1. amorphous InZnO_x (In/Zn = 5/1), In atom (neighbours O at 2.10, 2.15, 2.16, 2.16 and 2.19 Å; nearest metal In at 2.93 Å; 2.15 Å from the defect) at an O vacancy (charge +1; the missing O was bonded to 4 In; nearest metals In at 1.9 Å, In at 2.1 Å, In at 2.4 Å, In at 2.9 Å and In at 3.7 Å): LAK on r2SCAN geometries (remark: a learned potential made the glass; it may ionize in a larger cell; this form is never the stable one in HSE06) atomic s spin population ρs in the PAW sphere 0.016 electrons, np↑ − np↓ within the atomic PAW sphere 0.019 electrons, d-orbital spin population in the atom's PAW sphere 0.009 electrons
2. MgAl2O4 spinel, Mo at the Mg position (MoMg): DD-RSH-CAM highest stable charge q 4 e, minimum stable charge state -2 e
3. gas-phase reaction Ir(MeCp)(CO)2 → Ir(CO)2 + MeCp: a collision-limit estimate on r2SCAN-D4//PBE0-D3(BJ) (remark: not checked against measurements; spin-orbit coupling is treated only roughly) log₁₀ of the upper-bound high-pressure-limit rate coefficient in s⁻¹ at 200 °C -22.4, log₁₀ of the upper-bound high-pressure-limit rate coefficient in s⁻¹ at 300 °C -15.1, log₁₀ of the upper-bound high-pressure-limit rate coefficient in s⁻¹ at 400 °C -10.0
4. CHF3 on α-quartz SiO2(0001) with 9.7 geminal silanols per nm², coverage 0.70 × 10¹⁴ cm⁻², molecular state: ωB97M-V//r2SCAN+rVV10 (remark: the same calculation in r2SCAN+rVV10 missed its lab check) adsorbate binding energy Eb (more negative = stronger binding) -0.26 eV
5. conversion of H2O and InCl2(AsH2)(H2O) to AsH3 and InCl2(OH)(H2O) in an aqueous medium, solutes in molecular (undissociated) form, 1 M in pure water, implicit solvation only: LC-ωPBE-D3(BJ)/SMD//B3LYP-D4 (remark: checked against only a few measurements) ΔG at 25 °C 44.6 kJ/mol
6. the reaction EtCpH* → (EtCp)* + H* on Ru(10-11), EtCpH: 1-ethylcyclopentadiene: r2SCAN+rVV10//rev-vdW-DF2 (remark: not checked against measurements) ΔE_rxn (species adsorbed separately) -0.69 eV
7. the reaction Rh(acac)(CO)2* → Rh(CO)2* + acac* on Rh(111) precovered with 23.5 B per nm², 1.57 nm² cell, acac: acetylacetonate: RPBE//rev-vdW-DF2 (remark: the surface itself rearranges; the layer has a lower arrangement that the search missed; the saddle has no imaginary mode on a rigid slab; the search may have missed a lower arrangement of the layer) ETS − EIS, with the adsorbed reactant as initial state 1.88 eV
8. Cu (Fm-3m, #225), niobium replacing copper at the intrinsic stacking fault on the (111) plane: r2SCAN (remark: not checked against measurements) E_seg at the site nearest the fault plane, negative for binding 0.027 eV, ΔE_seg (most favorable site near the fault, negative = segregation favored) -0.022 eV
9. aqueous cleavage of the Ge-H bond of GeH(GeH3)2-H (a cluster model of germanium) by water (helped by HF), with 3 extra water molecules treated explicitly, 1 mol L⁻¹ etchant, direct pathway involving no adduct: B3LYP-D4/C-PCM (remark: this method missed its lab check; ωB97M-V's barriers for Ge and SiGe are far above those from measured etch rates) free energy difference at 25 °C between the two points that fix the ωB97M-V barrier (upper minus lower) 147.7 kJ/mol
10. wurtzite GaN (P63mc), Al on Ga's site next to a vacancy of Ga, charge -1, spin 1, about C1 symmetry, nucleus: Ga with 4 N at 1.92 to 1.96 Å, 1.92 Å from the atom with the most spin, the highest in isotropic coupling's size of 3 such: PBEsol on HSE06 geometries (remark: the isotropic part lacks core polarization) ⁶⁹Ga isotropic hyperfine coupling -40.7 MHz, dipolar hyperfine coupling T(⁶⁹Ga) (A∥ = A_iso + 2T) 0.63 MHz
11. Y,Ga-codoped polar orthorhombic (Pca2_1) ZrO2 with Y on 6.25% and Ga on 6.25% of the cation sites and compensating vacancies on 3.12% of the O sites, zero stress, single Zr28Y2Ga2O62 SQS, single domain, axis 1 ∥ long axis, axis 3 ∥ P (fluorite reference): r2SCAN (remark: not checked against measurements; the polar phase is strongly distorted) piezoelectric charge coefficient (d31) 2.1 pm/V, piezoelectric charge coefficient (d32) -3.8 pm/V, piezoelectric charge coefficient (d15) -1.1 pm/V, piezoelectric charge coefficient (d24) 13.4 pm/V
12. tausonite (SrTiO3), Fe at the Ti position (FeTi): r2SCAN with HSE06 band edges (remark: such peaks were too low in GaN; this method missed its lab check on levels) photoluminescence peak energy for radiative recombination of a conduction-band electron with the defect in charge state +1 0.87 eV
13. gas-phase reaction NbI5 → NbI4 + I: ωB97M(2)//PBE0-D3(BJ) (remark: not checked against measurements) reaction enthalpy ΔrH at T = 298 K 138.0 kJ/mol
14. the reaction Ti(N(CH3)2)(NH3)(Cp)* → Ti(NH3)(Cp)* + N(CH3)2* on N/Ti-terminated TiN(100): optB88-vdW//rev-vdW-DF2 (remark: this method puts whole depositions too far uphill) ΔE_rxn (species adsorbed separately) 0.93 eV
15. gas-phase reaction Si(NHiPr)(OMe)3 → Si(OMe)3 + NHiPr: a collision-limit estimate on ωB97M(2)//PBE0-D3(BJ) (remark: not checked against measurements) log₁₀ of the upper-bound high-pressure-limit rate coefficient in s⁻¹ at 200 °C -30.9, log₁₀ of the upper-bound high-pressure-limit rate coefficient in s⁻¹ at 300 °C -21.9, log₁₀ of the upper-bound high-pressure-limit rate coefficient in s⁻¹ at 400 °C -15.6
16. a free-standing (111) film of 6 cation layers cut from monoclinic (P21/c) Hf0.5Zr0.5O2, Hf and Zr in alternate planes, bare: one-shot HSE06 on r2SCAN+rVV10 orbitals and geometries (remark: not checked against measurements; the k-mesh can miss a band edge) mean electron affinity χ of the two faces, referenced to the bulk conduction band minimum 2.58 eV
17. N on O's site in amorphous In-Ga-Zn oxide (In:Ga:Zn = 5:1:3), at an O site originally bonded to Zn at 1.99 Å, In at 2.08 Å, Zn at 2.12 Å, In at 2.19 Å: HISS (remark: a learned potential made the glass; not checked against measurements, and a related check on crystals missed; a single hole may be bound too weakly; one site in one model; may include the glass's own relaxation) correlation energy U including structural relaxation 0.06 eV
18. (001)-oriented TiAl surface (P4/mmm, #123), L10 structure, 16.2 Å slab, relaxed in the 1×1 cell, cut between atomic planes 2.03 Å apart, with Ti outermost on one side and Al on the other, on the side cut with Ti outermost, for the Al atom 1.97 Å below the outermost atom: r2SCAN (remark: r2SCAN probably overstates the clean faces' magnetism) out-of-plane displacement Δz from the bulk site (positive outward) -0.01 Å, in-plane displacement from the bulk position 0.00 Å, Bader effective charge Q -0.80 e, shortest Al-Ti interatomic distance 2.795 Å, on-site magnetic moment m 0.02 μB
19. β-Si3N4(0001) surface with OH and NH densities of 6.0 and 6.0 nm⁻², respectively, reaction AcOH → OAc* + H* (by O-H scission, opening one of the surface's Si-N bonds; AcOH = acetic acid), lateral cell area 1.50 nm², under 10 Pa of gas: transition-state theory on optB88-vdW//r2SCAN+rVV10 (remark: r2SCAN+rVV10 missed its lab check on sticking probabilities; a higher saddle may lie on the way; a lower path may exist; the slab has a lower form; with estimated vibrations) log10[k(250 °C)/s⁻¹] for the adsorbed precursor state reacting -4.7
20. a 4-atom Pd cluster on bare WC(0001), ending in W, lowest form found, unreacted with the surface: r2SCAN+rVV10 (remark: this method missed its lab check; a larger cell may hold a lower, longer shape; this method wrongly makes the bulk metal magnetic) ΔE per atom relative to bulk metal -0.53 eV
21. interstitial N at the coincidence interface of Al-terminated θ-CuAl2(001) with Ti(0001), 1 solute per 1.08 nm², 3:15 surface unit cell match, twist angle 15°, Ti strain 0.1% and -3.6%: RPBE (remark: the same calculation in r2SCAN missed its lab check; an idealized interface, with no sites tried inside the Ti; the partner has distorted; the interface was relaxed in a higher electronic state; the conductor would break within itself first) ΔW_sep per solute atom (Rice-Wang), solute on the CuAl2 fracture surface, negative for embrittlement 1.61 eV
22. gaseous InCl(NMe2)2, name: chlorobis(dimethylamido)indium: ωB97M-V//ωB97X-D3(BJ) In 5p character of the added electron's orbital in the geometry-optimised anion 31 %, In 5s character of the added electron's orbital in the geometry-optimised anion 29 %, N 2p character of the added electron's orbital in the geometry-optimised anion 19 %, Cl 3p character of the added electron's orbital in the geometry-optimised anion 7 %, proportion of the added electron's orbital lying outside the occupied shells of the free atoms at the optimized anion geometry 6 %, RMS radius of the excess-electron orbital in the relaxed anion 2.2 Å
23. amorphous phase of InGaZnO4 (3 K/ps quench), O vacancy (charge +1; the missing O was bonded to 1 In, 1 Ga and 2 Zn; nearest metals In at 1.7 Å, Ga at 2.0 Å, Zn at 2.3 Å, Zn at 2.6 Å and Ga at 3.5 Å): HSE06 on r2SCAN geometries (remark: not checked against measurements; a learned potential made the glass; this form is never the stable one in HSE06) standard deviation of the full EPR spectrum due to In, Ga and H hyperfine splittings 670.0 mT, square root of the second central moment of the full EPR spectrum due to In, Ga and H hyperfine interactions without the nucleus contributing most 6.8 mT, spin PR (fraction of the ~170-atom supercell) 0.023
24. cubic In2O3, Ga at the In position paired with the O self-interstitial (Ga_In–O_i), charge +2, C1 symmetry, local vibrational mode: the highest of 2: PBEsol at r2SCAN's lattice (remark: its lab check passed, but had no case like this) ω_harm 883 cm-1